formula	space group	system	theory	remark	lowest zone-centre optic mode frequency (negative when imaginary) [cm⁻¹]
SrGaSiH	P3m1	+2.4% biaxial strain in the (10-10) plane	PET-MAD-S 1.6+D3(BJ) (machine-learned potential)	-	121.3
monoclinic Ta$_{7}$Nb	No. 12	-	PET-OMat-S (machine-learned potential)	-	83.90
Y2NiZn	P4/mmm	-	DFT-HSE06	-	90.20
orthorhombic VFeIr$_{2}$	No. 47	-	SevenNet-0 (machine-learned potential)	-	68.35
orthorhombic CO$_{2}$	No. 60	at 1.5 gigapascals	rVV10	-	-32.02
tetragonal Zr$_{2}$MnFeIr$_{2}$Al$_{2}$	No. 115	-	r2SCAN+rVV10	doubtful	86.23
rhombohedral Sc$_{2}$Ir$_{3}$Sn$_{2}$	No. 160	-	MACE-MPA-0 (machine-learned potential)	-	73.25
orthorhombic Cd$_{4}$S$_{3}$Te	No. 65	-	DFT-PBEsol	-	-42.99
Sr4Cu4AsPBi2	P-6m2	-	PET-MAD-S 1.6 (machine-learned potential)	-	37.23
hexagonal MgCuSe$_{2}$	No. 187	-	PET-MAD-S 1.6 (machine-learned potential)	-	59.69
tetragonal CoNi$_{3}$	No. 139	-	SevenNet-l3i5 (machine-learned potential)	-	158.3
Sc2Y2GaP5	R-3m	-	PET-OMAD-S (machine-learned potential)	-	53.62
monoclinic TiPtAl$_{2}$	No. 11	-	DFT-PBEsol	-	83.67
hexagonal Y$_{3}$PdNiCuIn$_{3}$	No. 174	-	SevenNet-0 (machine-learned potential)	-	56.55
rhombohedral ScNiO$_{3}$	No. 161	-	MACE-MPA-0 (machine-learned potential)	-	52.75
orthorhombic MnFe$_{8}$Pt$_{2}$Pd	No. 38	-	DFT-PBEsol	not the ground state	-41.61
orthorhombic CoIrPt$_{4}$	No. 65	-	MACE-MPA-0 (machine-learned potential)	-	94.08
orthorhombic V$_{3}$PtB$_{4}$	No. 47	-	PET-OMAD-S (machine-learned potential)	-	115.0
tetragonal Pt$_{5}$Ni$_{4}$Cu	No. 123	-	PET-OMat-S (machine-learned potential)	-	41.99
trigonal Cs$_{3}$BiAs$_{6}$Se$_{12}$	No. 147	-	PET-OMat-S (machine-learned potential)	-	22.72
triclinic Ag$_{2}$Zn$_{2}$AlGaS$_{6}$	No. 1	-	DFT-PBEsol	-	46.00
W2Si3Ge	Amm2	-	PET-OMAD-S (machine-learned potential)	-	145.3
tetragonal TaCo$_{2}$Al$_{3}$	No. 123	-	DFT-PBEsol	-	115.1
tetragonal TaCoNi$_{2}$	No. 123	-	SevenNet-l3i5 (machine-learned potential)	-	121.3
trigonal Hf$_{2}$TiW$_{3}$C$_{2}$	No. 156	-	PET-OMat-S (machine-learned potential)	-	21.13
Ca2Ag4Zn3Ga	P-4m2	-	MACE-MPA-0 (machine-learned potential)	-	40.79
monoclinic MgCd$_{2}$Cl$_{6}$	No. 12	-	rVV10	-	37.91
rhombohedral Mn$_{4}$GaSi$_{3}$	No. 146	-	SevenNet-l3i5 (machine-learned potential)	-	112.9
rhombohedral K$_{2}$FeSe$_{2}$O$_{6}$	No. 166	-	DFT-PBEsol	-	49.61
hexagonal HgZnTe$_{2}$	No. 186	-	DFT-PBEsol	-	19.47
MgPbSe2	P4/mmm	-	WC	-	46.65
tetragonal CsMg$_{4}$SbAs$_{2}$	No. 123	-	DFT-PBEsol	-	35.54